Relaxed structures from a DFT study of S at the coincidence interface of Ru(0001) with two sheets of graphene

They can include metastable forms and reference structures, such as a clean host or a free molecule. Learned potentials proposed many of the starting structures, and made any amorphous part.

A periodic cell (Ru95S), relaxed in r2SCAN+rVV10:
96
Lattice="10.7872 0 0 -5.3936 9.342 0 0 0 12.7525" pbc="T T T"
Ru 2.739 1.531 1.08
Ru 5.377 1.538 1.079
Ru 8.052 1.541 1.079
S -0.364 1.757 1.073
Ru -1.364 3.913 1.078
Ru 1.409 3.907 1.079
Ru 4.063 3.872 1.078
Ru 6.757 3.872 1.079
Ru -2.699 6.235 1.079
Ru 0.014 6.203 1.079
Ru 2.704 6.212 1.079
Ru 5.41 6.206 1.079
Ru -4.014 8.524 1.079
Ru -1.329 8.541 1.079
Ru 1.365 8.545 1.078
Ru 4.054 8.486 1.079
Ru 1.373 0.752 3.222
Ru 4.066 0.754 3.212
Ru 6.749 0.761 3.209
Ru 9.463 0.754 3.199
Ru 0.024 3.09 3.199
Ru 2.713 3.088 3.202
Ru 5.407 3.095 3.209
Ru 8.103 3.095 3.219
Ru -1.34 5.435 3.208
Ru 1.365 5.432 3.209
Ru 4.059 5.43 3.212
Ru 6.755 5.43 3.208
Ru -2.675 7.763 3.211
Ru 0.019 7.763 3.208
Ru 2.711 7.763 3.209
Ru 5.416 7.766 3.203
Ru 0.018 1.535 5.32
Ru 2.715 1.536 5.33
Ru 5.41 1.537 5.335
Ru 8.108 1.534 5.331
Ru -1.33 3.871 5.33
Ru 1.365 3.871 5.325
Ru 4.059 3.868 5.329
Ru 6.762 3.869 5.331
Ru -2.681 6.207 5.334
Ru 0.017 6.205 5.332
Ru 2.712 6.208 5.333
Ru 5.412 6.21 5.329
Ru -4.027 8.54 5.33
Ru -1.331 8.541 5.331
Ru 1.366 8.543 5.332
Ru 4.061 8.543 5.325
Ru 1.363 0.758 7.455
Ru 4.063 0.758 7.455
Ru 6.759 0.759 7.455
Ru 9.46 0.755 7.454
Ru 0.021 3.091 7.455
Ru 2.711 3.091 7.455
Ru 5.411 3.096 7.455
Ru 8.11 3.091 7.454
Ru -1.333 5.428 7.455
Ru 1.368 5.427 7.455
Ru 4.063 5.428 7.455
Ru 6.757 5.428 7.455
Ru -2.68 7.763 7.455
Ru 0.018 7.763 7.455
Ru 2.715 7.764 7.455
Ru 5.41 7.766 7.455
Ru 0.018 1.535 9.59
Ru 2.715 1.536 9.58
Ru 5.409 1.537 9.576
Ru 8.108 1.534 9.579
Ru -1.33 3.871 9.579
Ru 1.365 3.871 9.585
Ru 4.06 3.868 9.581
Ru 6.762 3.869 9.579
Ru -2.681 6.207 9.576
Ru 0.017 6.205 9.578
Ru 2.712 6.207 9.577
Ru 5.412 6.209 9.581
Ru -4.028 8.54 9.581
Ru -1.329 8.541 9.579
Ru 1.367 8.543 9.578
Ru 4.061 8.543 9.584
Ru 1.373 0.754 11.69
Ru 4.065 0.754 11.697
Ru 6.749 0.76 11.7
Ru 9.461 0.753 11.71
Ru 0.023 3.09 11.709
Ru 2.713 3.087 11.707
Ru 5.408 3.095 11.701
Ru 8.102 3.096 11.692
Ru -1.34 5.435 11.702
Ru 1.365 5.431 11.7
Ru 4.059 5.431 11.698
Ru 6.755 5.43 11.702
Ru -2.675 7.763 11.698
Ru 0.019 7.762 11.702
Ru 2.711 7.762 11.701
Ru 5.415 7.766 11.707

A periodic cell (Ru96S), relaxed in r2SCAN+rVV10:
97
Lattice="10.7872 0 0 -5.3936 9.342 0 0 0 12.7525" pbc="T T T"
Ru 4.05 3.866 1.044
Ru 2.517 6.14 0.964
Ru 5.582 6.14 0.964
Ru -4.002 8.603 1.043
Ru 1.314 8.604 1.044
Ru 4.051 8.793 0.963
Ru 0.002 1.589 1.064
Ru 2.698 1.577 1.065
Ru 5.402 1.578 1.065
Ru 8.099 1.589 1.063
Ru -1.343 3.91 1.065
Ru 1.339 3.906 1.064
Ru 6.76 3.905 1.064
Ru -2.68 6.237 1.064
Ru -0.006 6.236 1.064
Ru -1.344 8.578 1.064
S 4.05 7.025 2.131
Ru 1.366 0.802 3.198
Ru 4.049 0.798 3.197
Ru 6.732 0.803 3.198
Ru 9.443 0.842 3.218
Ru 0.007 3.131 3.196
Ru 2.703 3.119 3.198
Ru 5.394 3.119 3.198
Ru 8.091 3.13 3.197
Ru 1.314 5.446 3.218
Ru 6.785 5.446 3.218
Ru -1.344 5.472 3.198
Ru -2.682 7.814 3.198
Ru -0.008 7.813 3.198
Ru 4.048 5.256 3.299
Ru 2.517 7.91 3.297
Ru 5.582 7.909 3.297
Ru 0.007 1.582 5.328
Ru 2.702 1.575 5.332
Ru 5.396 1.574 5.333
Ru 8.092 1.582 5.329
Ru -1.344 3.91 5.312
Ru 1.349 3.905 5.329
Ru 6.75 3.904 5.328
Ru -2.686 6.246 5.329
Ru -0.002 6.246 5.329
Ru -1.344 8.584 5.333
Ru 4.05 3.874 5.39
Ru 2.69 6.239 5.353
Ru 5.409 6.239 5.353
Ru -4.009 8.6 5.39
Ru 1.321 8.6 5.39
Ru 4.05 8.595 5.353
Ru 9.443 0.804 7.444
Ru 0.001 3.134 7.442
Ru 8.097 3.134 7.442
Ru -1.344 5.464 7.442
Ru 1.346 5.465 7.444
Ru 6.752 5.465 7.444
Ru 2.701 7.804 7.45
Ru 5.397 7.804 7.45
Ru 1.355 0.806 7.454
Ru 4.049 0.797 7.452
Ru 6.743 0.806 7.454
Ru 2.695 3.126 7.454
Ru 5.404 3.126 7.454
Ru 4.049 5.467 7.45
Ru -2.684 7.801 7.454
Ru -0.005 7.802 7.455
Ru 0.01 1.581 9.56
Ru 2.704 1.574 9.572
Ru 5.396 1.574 9.572
Ru 8.089 1.582 9.56
Ru -1.344 3.911 9.563
Ru 1.35 3.902 9.56
Ru 4.05 3.904 9.57
Ru 6.749 3.903 9.56
Ru -2.683 6.248 9.56
Ru -0.005 6.248 9.56
Ru 2.701 6.246 9.564
Ru 5.398 6.246 9.564
Ru -4.034 8.585 9.569
Ru -1.344 8.585 9.572
Ru 1.347 8.585 9.569
Ru 4.05 8.582 9.564
Ru 9.443 0.834 11.624
Ru 1.321 5.45 11.624
Ru 6.777 5.45 11.624
Ru 1.357 0.803 11.686
Ru 4.049 0.798 11.702
Ru 6.742 0.804 11.686
Ru 0.003 3.133 11.682
Ru 2.698 3.126 11.686
Ru 5.401 3.126 11.685
Ru 8.096 3.134 11.682
Ru -1.344 5.466 11.682
Ru 4.049 5.455 11.661
Ru -2.686 7.804 11.685
Ru -0.002 7.804 11.685
Ru 2.689 7.811 11.661
Ru 5.409 7.811 11.661

A periodic cell (C64Ru90S), relaxed in r2SCAN+rVV10 with the first 45 atoms held:
155
Lattice="9.4387 2.3355 0 -6.7419 7.0064 0 -5.3935 1.557 21.6788" pbc="T T T"
C 0.652 2.34 15.32
C -6.762 7.011 15.32
C -4.403 7.597 15.32
C -5.752 7.985 15.275
C -1.706 1.754 15.358
C -3.054 2.145 15.386
C -0.696 2.728 15.373
C 3.01 2.925 15.358
C 1.661 3.314 15.373
C -3.391 3.509 15.397
C 5.372 3.507 15.397
C -4.739 3.899 15.386
C 4.023 3.898 15.386
C -5.076 5.262 15.358
C 3.686 5.261 15.397
C -6.424 5.65 15.373
C -4.065 6.236 15.373
C -8.11 7.398 15.373
C -3.393 8.57 15.373
C -1.033 4.089 15.487
C -2.381 4.481 15.474
C 1.326 4.673 15.488
C 2.339 5.649 15.474
C -2.72 5.847 15.488
C 2.005 7.013 15.487
C -2.046 8.182 15.487
C 0.319 8.764 15.488
C -1.033 9.153 15.474
C -0.021 5.062 15.56
C -0.358 6.428 15.624
C -1.71 6.819 15.56
C 0.657 7.403 15.56
Ru -3.054 1.765 18.671
Ru -7.096 4.091 18.667
Ru -4.411 4.089 18.671
Ru -1.71 4.089 18.667
Ru 1.001 4.087 18.668
Ru 3.694 4.088 18.671
Ru -8.449 6.44 18.668
Ru -5.756 6.429 18.675
Ru -3.065 6.421 18.668
Ru -0.358 6.428 18.653
Ru -7.097 8.766 18.675
Ru -4.402 8.759 18.675
Ru -1.707 8.768 18.667
Ru -0.358 0.202 1.168
Ru -1.707 2.539 1.164
Ru 0.99 2.54 1.166
Ru 3.689 2.54 1.168
Ru 6.383 2.539 1.167
Ru -3.053 4.872 1.163
Ru -0.357 4.875 1.181
Ru 2.34 4.873 1.163
Ru 5.037 4.874 1.161
Ru -4.402 7.211 1.166
Ru -1.703 7.21 1.164
Ru 0.99 7.208 1.163
Ru 3.69 7.208 1.165
Ru 0.994 0.982 3.301
Ru -3.052 3.316 3.308
Ru -0.358 3.318 3.3
Ru 2.336 3.317 3.304
Ru 5.037 3.319 3.304
Ru 7.73 3.318 3.297
Ru 3.692 5.65 3.297
Ru -4.403 5.651 3.293
Ru -1.704 5.652 3.299
Ru 0.992 5.651 3.299
Ru -3.053 7.99 3.297
Ru -0.358 7.988 3.303
Ru 2.341 7.988 3.295
Ru -1.707 2.544 5.434
Ru 0.995 2.545 5.432
Ru 3.678 2.543 5.436
Ru 6.385 2.536 5.434
Ru -3.061 4.867 5.426
Ru -0.356 4.871 5.448
Ru 2.351 4.865 5.424
Ru 5.043 4.878 5.439
Ru -7.099 7.212 5.424
Ru -4.398 7.207 5.426
Ru -1.703 7.214 5.423
Ru 0.991 7.22 5.415
Ru 3.69 7.209 5.427
Ru -5.752 7.987 7.537
Ru -1.7 0.982 7.556
Ru -3.035 3.319 7.577
Ru -0.364 3.318 7.566
Ru 2.33 3.316 7.582
Ru 5.031 3.308 7.554
Ru -4.402 5.655 7.56
Ru -1.721 5.652 7.561
Ru 1.018 5.658 7.551
Ru 3.682 5.658 7.553
Ru -3.047 7.999 7.553
Ru -0.357 7.99 7.573
Ru 2.343 7.985 7.55
S -0.323 5.168 9.447
Ru 0.978 2.508 9.642
Ru -5.722 4.867 9.623
Ru -3.123 4.87 9.65
Ru 5.019 4.876 9.572
Ru -7.102 7.179 9.59
Ru -1.721 7.237 9.607
Ru 1.016 7.235 9.607
Ru -4.393 7.259 9.582
Ru -0.329 9.571 9.613
Ru -1.728 2.498 9.656
Ru 3.714 2.523 9.65
Ru 2.388 4.849 9.655
C -4.483 2.505 11.791
C 5.295 3.459 11.848
C -5.499 6.583 11.814
C -6.87 6.968 11.837
C -4.462 7.542 11.825
C -4.825 8.926 11.847
C -1.786 1.736 11.883
C 0.574 2.335 11.922
C 2.933 2.892 11.869
C -3.455 3.485 11.937
C -5.164 5.217 11.867
C 3.586 5.231 11.919
C -9.544 7.726 11.905
C -7.182 8.348 11.855
C -2.462 9.481 11.914
C -2.102 3.1 12.046
C -6.192 4.261 11.996
C 2.57 4.272 11.975
C -3.782 4.842 11.973
C -7.874 5.998 12.167
C 1.902 6.98 12.246
C -3.122 7.156 12.16
C -2.118 8.122 12.203
C 0.225 8.718 12.241
C 0.238 3.677 12.276
C 1.239 4.647 12.307
C -2.783 5.803 12.271
C -1.103 4.058 12.352
C -0.779 7.753 12.432
C -1.449 5.412 12.493
C 0.908 6.003 12.461
C -0.44 6.391 12.568
Ru -4.403 2.536 20.718
Ru -1.707 2.54 20.715
Ru -5.753 4.873 20.711
Ru -3.055 4.87 20.711
Ru -0.357 4.873 20.707
Ru 2.34 4.872 20.712
Ru -9.797 7.209 20.713
Ru -7.099 7.205 20.71
Ru -4.404 7.203 20.71
Ru -1.704 7.206 20.707
Ru 0.989 7.207 20.707
Ru -5.75 9.545 20.713
Ru -3.051 9.542 20.715

A periodic cell (C64Ru90S), relaxed in r2SCAN+rVV10 with the first 45 atoms held:
155
Lattice="9.4387 2.3355 0 -6.7419 7.0064 0 -5.3935 1.557 21.6788" pbc="T T T"
C 0.652 2.34 15.32
C -6.762 7.011 15.32
C -4.403 7.597 15.32
C -5.752 7.985 15.275
C -1.706 1.754 15.358
C -3.054 2.145 15.386
C -0.696 2.728 15.373
C 3.01 2.925 15.358
C 1.661 3.314 15.373
C -3.391 3.509 15.397
C 5.372 3.507 15.397
C -4.739 3.899 15.386
C 4.023 3.898 15.386
C -5.076 5.262 15.358
C 3.686 5.261 15.397
C -6.424 5.65 15.373
C -4.065 6.236 15.373
C -8.11 7.398 15.373
C -3.393 8.57 15.373
C -1.033 4.089 15.487
C -2.381 4.481 15.474
C 1.326 4.673 15.488
C 2.339 5.649 15.474
C -2.72 5.847 15.488
C 2.005 7.013 15.487
C -2.046 8.182 15.487
C 0.319 8.764 15.488
C -1.033 9.153 15.474
C -0.021 5.062 15.56
C -0.358 6.428 15.624
C -1.71 6.819 15.56
C 0.657 7.403 15.56
Ru -3.054 1.765 18.671
Ru -7.096 4.091 18.667
Ru -4.411 4.089 18.671
Ru -1.71 4.089 18.667
Ru 1.001 4.087 18.668
Ru 3.694 4.088 18.671
Ru -8.449 6.44 18.668
Ru -5.756 6.429 18.675
Ru -3.065 6.421 18.668
Ru -0.358 6.428 18.653
Ru -7.097 8.766 18.675
Ru -4.402 8.759 18.675
Ru -1.707 8.768 18.667
Ru -0.351 0.202 1.164
Ru -1.702 2.538 1.161
Ru 0.999 2.538 1.17
Ru 3.695 2.538 1.165
Ru 6.39 2.538 1.164
Ru -3.046 4.872 1.176
Ru -0.351 4.872 1.164
Ru 2.349 4.873 1.162
Ru 5.044 4.874 1.159
Ru -4.393 7.208 1.164
Ru -1.699 7.208 1.164
Ru 1.001 7.207 1.164
Ru 3.697 7.206 1.164
Ru 1.006 0.981 3.296
Ru -3.044 3.316 3.299
Ru -0.348 3.313 3.297
Ru 2.353 3.317 3.302
Ru 5.045 3.317 3.296
Ru 7.745 3.316 3.296
Ru -1.694 5.649 3.298
Ru 1.008 5.65 3.294
Ru -4.388 5.65 3.296
Ru 3.703 5.65 3.306
Ru -3.044 7.988 3.304
Ru -0.343 7.989 3.29
Ru 2.352 7.983 3.295
Ru -1.687 2.538 5.42
Ru 1 2.538 5.432
Ru 3.703 2.534 5.436
Ru 6.402 2.536 5.425
Ru -3.041 4.868 5.442
Ru -0.327 4.862 5.413
Ru 2.367 4.878 5.436
Ru 5.047 4.873 5.433
Ru -7.08 7.205 5.42
Ru -4.381 7.205 5.426
Ru -1.69 7.224 5.412
Ru 1.008 7.205 5.421
Ru 3.706 7.199 5.433
Ru -1.692 0.977 7.537
Ru -1.653 5.668 7.527
Ru -5.724 7.991 7.539
Ru 2.364 7.981 7.545
Ru -3.041 3.306 7.57
Ru -0.346 3.309 7.562
Ru 2.349 3.313 7.556
Ru 5.067 3.31 7.559
Ru -4.386 5.65 7.566
Ru 1.01 5.646 7.56
Ru 3.717 5.657 7.588
Ru -3.041 7.986 7.566
Ru -0.333 7.98 7.555
S -2.865 4.986 9.404
Ru -7.075 7.229 9.548
Ru -1.697 2.485 9.63
Ru 1.014 2.515 9.642
Ru 3.749 2.549 9.608
Ru -0.314 4.864 9.609
Ru 2.331 4.854 9.601
Ru -1.661 7.234 9.597
Ru 1.058 7.18 9.6
Ru -4.402 7.26 9.627
Ru -0.339 9.505 9.621
Ru -5.78 4.859 9.673
Ru 5.03 4.85 9.659
C 1.684 2.206 11.839
C 2.7 3.184 11.819
C -7.075 7.269 11.754
C -3.03 1.047 11.872
C -0.674 1.647 11.857
C -2.014 2.052 11.931
C 0.34 2.624 11.927
C -4.697 2.811 11.94
C 4.045 2.77 11.855
C 5.059 3.778 11.86
C -6.398 4.553 11.897
C 2.343 4.563 11.858
C 3.376 5.526 11.885
C -8.105 6.291 11.863
C -5.709 6.87 11.904
C 1.656 7.265 11.935
C -4.693 7.829 11.946
C -0.022 9.017 11.943
C -5.367 5.508 12.032
C -0.003 3.983 12.195
C 1.001 4.95 12.172
C -1.023 8.044 12.243
C -2.362 8.422 12.183
C -2.354 3.391 12.266
C -3.695 3.775 12.258
C -4.037 5.123 12.332
C 0.664 6.305 12.262
C -3.366 7.45 12.27
C -1.347 4.356 12.405
C -0.675 6.693 12.438
C -1.684 5.716 12.535
C -3.036 6.099 12.464
Ru -4.4 2.537 20.717
Ru -1.704 2.539 20.714
Ru -5.749 4.869 20.712
Ru -3.051 4.87 20.712
Ru -0.354 4.873 20.705
Ru 2.344 4.871 20.712
Ru -9.791 7.206 20.71
Ru -7.101 7.206 20.71
Ru -4.398 7.205 20.713
Ru -1.701 7.206 20.706
Ru 0.992 7.209 20.704
Ru -5.745 9.544 20.712
Ru -3.048 9.541 20.714

A periodic cell (C64Ru90S), relaxed in r2SCAN+rVV10 with the first 45 atoms held:
155
Lattice="9.4387 2.3355 0 -6.7419 7.0064 0 -5.3935 1.557 21.6788" pbc="T T T"
C 0.652 2.34 15.32
C -6.762 7.011 15.32
C -4.403 7.597 15.32
C -5.752 7.985 15.275
C -1.706 1.754 15.358
C -3.054 2.145 15.386
C -0.696 2.728 15.373
C 3.01 2.925 15.358
C 1.661 3.314 15.373
C -3.391 3.509 15.397
C 5.372 3.507 15.397
C -4.739 3.899 15.386
C 4.023 3.898 15.386
C -5.076 5.262 15.358
C 3.686 5.261 15.397
C -6.424 5.65 15.373
C -4.065 6.236 15.373
C -8.11 7.398 15.373
C -3.393 8.57 15.373
C -1.033 4.089 15.487
C -2.381 4.481 15.474
C 1.326 4.673 15.488
C 2.339 5.649 15.474
C -2.72 5.847 15.488
C 2.005 7.013 15.487
C -2.046 8.182 15.487
C 0.319 8.764 15.488
C -1.033 9.153 15.474
C -0.021 5.062 15.56
C -0.358 6.428 15.624
C -1.71 6.819 15.56
C 0.657 7.403 15.56
Ru -3.054 1.765 18.671
Ru -7.096 4.091 18.667
Ru -4.411 4.089 18.671
Ru -1.71 4.089 18.667
Ru 1.001 4.087 18.668
Ru 3.694 4.088 18.671
Ru -8.449 6.44 18.668
Ru -5.756 6.429 18.675
Ru -3.065 6.421 18.668
Ru -0.358 6.428 18.653
Ru -7.097 8.766 18.675
Ru -4.402 8.759 18.675
Ru -1.707 8.768 18.667
Ru -0.357 0.203 1.168
Ru -1.708 2.538 1.164
Ru 0.99 2.538 1.168
Ru 3.688 2.541 1.164
Ru 6.383 2.54 1.162
Ru -3.055 4.873 1.163
Ru -0.358 4.874 1.166
Ru 2.34 4.875 1.162
Ru 5.035 4.874 1.165
Ru -4.403 7.21 1.168
Ru -1.706 7.21 1.166
Ru 0.991 7.21 1.166
Ru 3.689 7.208 1.164
Ru 0.991 0.982 3.309
Ru -3.057 3.316 3.298
Ru -0.359 3.313 3.296
Ru 2.338 3.319 3.297
Ru 5.036 3.32 3.299
Ru 7.731 3.317 3.298
Ru -4.401 5.653 3.299
Ru -1.707 5.653 3.296
Ru 0.991 5.652 3.296
Ru 3.69 5.651 3.299
Ru -3.058 7.992 3.297
Ru -0.357 7.989 3.296
Ru 2.343 7.99 3.296
Ru -1.708 2.531 5.428
Ru 0.994 2.545 5.434
Ru 3.68 2.545 5.428
Ru 6.397 2.539 5.425
Ru -3.061 4.885 5.425
Ru -0.362 4.87 5.42
Ru 2.333 4.863 5.425
Ru 5.036 4.875 5.44
Ru -7.107 7.21 5.434
Ru -4.399 7.204 5.434
Ru -1.708 7.216 5.419
Ru 0.997 7.209 5.42
Ru 3.696 7.213 5.427
Ru 3.647 5.655 7.55
Ru -5.752 7.988 7.541
Ru -1.701 0.977 7.58
Ru -0.381 3.307 7.555
Ru 2.332 3.315 7.58
Ru 5.053 3.283 7.552
Ru -3.033 3.35 7.552
Ru -4.4 5.659 7.578
Ru -1.703 5.658 7.557
Ru 0.987 5.653 7.557
Ru -3.052 8.013 7.553
Ru -0.355 7.984 7.557
Ru 2.359 7.974 7.554
S 5.029 4.879 9.3
Ru 0.916 2.542 9.61
Ru 2.254 4.848 9.634
Ru -0.352 4.873 9.568
Ru -3.027 4.96 9.633
Ru -7.07 7.144 9.609
Ru -1.71 7.208 9.572
Ru 0.992 7.214 9.571
Ru -4.363 7.266 9.603
Ru -0.297 9.486 9.633
Ru -1.731 2.539 9.686
Ru 3.697 2.557 9.686
Ru -5.733 4.853 9.684
C -5.43 6.59 11.828
C -6.803 6.979 11.85
C -4.394 7.556 11.842
C -7.119 8.358 11.831
C -4.745 8.939 11.826
C -1.729 1.743 11.931
C 0.644 2.348 11.852
C 3.011 2.908 11.925
C -5.093 5.224 11.935
C -9.489 7.755 12.038
C -2.048 3.107 12.072
C -3.405 3.481 12.145
C 5.356 3.488 12.13
C -6.115 4.266 12.079
C 2.66 4.287 12.053
C -3.724 4.838 12.053
C 3.678 5.24 12.146
C -2.388 9.507 12.051
C -4.416 2.512 12.163
C 0.31 3.7 12.184
C -7.808 6.011 12.171
C -3.053 7.167 12.158
C -2.054 8.136 12.248
C -1.029 4.079 12.278
C 1.313 4.669 12.27
C -2.716 5.812 12.25
C 1.971 6.997 12.273
C 0.29 8.731 12.251
C -0.713 7.763 12.444
C -1.377 5.429 12.457
C 0.976 6.022 12.463
C -0.372 6.405 12.559
Ru -4.403 2.537 20.717
Ru -1.707 2.539 20.713
Ru -5.753 4.87 20.713
Ru -3.055 4.87 20.71
Ru -0.358 4.875 20.705
Ru 2.34 4.872 20.71
Ru -9.798 7.209 20.71
Ru -7.102 7.207 20.713
Ru -4.402 7.206 20.713
Ru -1.703 7.205 20.705
Ru 0.987 7.206 20.705
Ru -5.751 9.544 20.713
Ru -3.052 9.542 20.713

A periodic cell (C64Ru90S), relaxed in r2SCAN+rVV10 with the first 45 atoms held:
155
Lattice="9.4387 2.3355 0 -6.7419 7.0064 0 -5.3935 1.557 21.6788" pbc="T T T"
C 0.652 2.34 15.32
C -6.762 7.011 15.32
C -4.403 7.597 15.32
C -5.752 7.985 15.275
C -1.706 1.754 15.358
C -3.054 2.145 15.386
C -0.696 2.728 15.373
C 3.01 2.925 15.358
C 1.661 3.314 15.373
C -3.391 3.509 15.397
C 5.372 3.507 15.397
C -4.739 3.899 15.386
C 4.023 3.898 15.386
C -5.076 5.262 15.358
C 3.686 5.261 15.397
C -6.424 5.65 15.373
C -4.065 6.236 15.373
C -8.11 7.398 15.373
C -3.393 8.57 15.373
C -1.033 4.089 15.487
C -2.381 4.481 15.474
C 1.326 4.673 15.488
C 2.339 5.649 15.474
C -2.72 5.847 15.488
C 2.005 7.013 15.487
C -2.046 8.182 15.487
C 0.319 8.764 15.488
C -1.033 9.153 15.474
C -0.021 5.062 15.56
C -0.358 6.428 15.624
C -1.71 6.819 15.56
C 0.657 7.403 15.56
Ru -3.054 1.765 18.671
Ru -7.096 4.091 18.667
Ru -4.411 4.089 18.671
Ru -1.71 4.089 18.667
Ru 1.001 4.087 18.668
Ru 3.694 4.088 18.671
Ru -8.449 6.44 18.668
Ru -5.756 6.429 18.675
Ru -3.065 6.421 18.668
Ru -0.358 6.428 18.653
Ru -7.097 8.766 18.675
Ru -4.402 8.759 18.675
Ru -1.707 8.768 18.667
Ru -0.362 0.196 1.178
Ru -1.71 2.532 1.16
Ru 0.986 2.531 1.164
Ru 3.685 2.534 1.162
Ru 6.382 2.534 1.159
Ru -3.059 4.867 1.161
Ru -0.362 4.867 1.165
Ru 2.335 4.866 1.16
Ru 5.032 4.868 1.159
Ru -4.407 7.203 1.164
Ru -1.709 7.204 1.166
Ru 0.987 7.204 1.161
Ru 3.684 7.202 1.16
Ru 0.984 0.971 3.296
Ru -3.06 3.311 3.293
Ru -0.362 3.304 3.3
Ru 2.331 3.309 3.296
Ru 5.03 3.308 3.291
Ru 7.727 3.308 3.296
Ru -4.408 5.644 3.302
Ru -1.712 5.641 3.298
Ru 0.984 5.641 3.292
Ru 3.684 5.641 3.287
Ru -3.059 7.975 3.292
Ru -0.362 7.978 3.296
Ru 2.334 7.979 3.295
Ru -1.71 2.539 5.418
Ru 0.976 2.525 5.428
Ru 3.679 2.523 5.418
Ru 6.37 2.519 5.409
Ru -0.363 4.849 5.431
Ru -3.067 4.865 5.432
Ru 2.332 4.863 5.42
Ru 5.027 4.861 5.422
Ru -7.106 7.198 5.439
Ru -4.413 7.191 5.427
Ru -1.708 7.198 5.426
Ru 0.977 7.195 5.415
Ru 3.692 7.19 5.417
Ru -1.733 0.986 7.542
Ru -3.065 3.294 7.542
Ru 2.332 3.297 7.533
Ru 5.032 3.304 7.543
Ru -1.701 5.638 7.548
Ru 0.973 5.636 7.55
Ru 2.34 7.949 7.544
Ru -3.062 7.973 7.545
Ru -0.357 3.294 7.577
Ru -4.42 5.649 7.567
Ru 3.675 5.633 7.554
Ru -5.756 7.964 7.56
Ru -0.365 7.972 7.568
S -7.324 7.073 9.405
Ru 1.01 2.523 9.644
Ru 3.712 2.526 9.574
Ru -1.713 2.577 9.644
Ru -5.724 4.796 9.64
Ru -3.058 4.839 9.562
Ru 2.279 4.828 9.584
Ru -0.365 4.893 9.636
Ru 5.022 4.877 9.616
Ru -4.349 7.19 9.639
Ru -1.742 7.196 9.603
Ru 0.973 7.166 9.591
Ru -0.391 9.54 9.609
C 3.745 2.763 11.81
C 3.394 4.144 11.801
C 2.047 4.561 11.843
C -3.019 4.73 11.782
C 4.41 5.119 11.844
C -4.035 8.806 11.849
C 1.344 2.184 11.921
C -3.685 2.368 11.918
C -1.331 2.944 11.935
C -2.67 3.347 11.866
C 1.031 3.554 11.853
C -0.317 3.949 11.873
C -4.382 5.126 11.936
C -0.632 5.32 11.936
C -1.992 5.708 11.862
C -2.317 7.07 11.912
C -3.703 7.444 11.88
C -5.393 4.164 11.975
C -4.725 6.488 12.048
C 6.099 3.34 12.145
C -1.651 9.38 12.106
C 1.712 5.908 12.19
C 0.372 6.29 12.238
C -1.316 8.028 12.214
C -6.396 8.225 12.244
C -0.992 1.599 12.252
C -6.055 6.874 12.321
C 2.715 6.88 12.273
C -8.742 7.638 12.371
C 0.022 7.641 12.411
C -7.055 5.898 12.456
C 1.033 8.617 12.507
Ru -4.407 2.532 20.714
Ru -1.708 2.535 20.713
Ru -5.755 4.867 20.712
Ru -3.057 4.867 20.711
Ru -0.36 4.871 20.705
Ru 2.341 4.868 20.709
Ru -9.799 7.206 20.712
Ru -7.104 7.205 20.711
Ru -4.404 7.201 20.711
Ru -1.707 7.202 20.706
Ru 0.987 7.204 20.705
Ru -5.752 9.54 20.711
Ru -3.053 9.542 20.71
